Cs₂GdAgCl₆ (Fm3̄m, No. 225)
functional: PBE+U
a: 10.91 angstrom
expt.: a = 10.758 Å (elpasolite (cubic K2NaAlF6 type), powder X-ray diffraction)